First-principles data

Q: What does r2SCANh give for MgPbP2 (#122) (ε_[001] = +2.4%, uniaxial)?
A: The theoretical energy band gap is 1.16 eV.

Task: estimate the PET-OMat-S (machine-learned potential) result for TiSn3S6Se2 (C2) (-0.8% biaxial strain in the (100) plane).
Answer: volume per atom 24.1 Å³ per atom

Q: What does PET-MAD-S 1.6 (machine-learned potential) give for CuSiNS (R3m)?
A: The formation energy per atom is 0.44 eV/atom.

Task: estimate the GGA-PBEsol result for Ti3TaCo4Al4 (#25) ((001)-plane biaxial strain: +1%, cell clamped out of plane).
Answer: theoretical energy band gap 0.00 eV

Task: estimate the rSCAN result for NaBrF2 (#166) (ε_biax = -2.4% in the (0001) plane).
Answer: volume per atom 17.4 Å³ per atom

Q: What does r²SCAN give for CaPtGa6 (#123) (ε_biax = -1% in the (001) plane)?
A: The volume per atom is 18.7 Å³ per atom.

Task: estimate the PET-OMat-S (machine-learned potential) result for VCrCo6 (#187).
Answer: bulk modulus 186 GPa

Task: estimate the mBEEF result for SrBiFeNbO6 (#146) (ε_biax = -1.5% in the (0001) plane).
Answer: volume per atom 13.3 Å³ per atom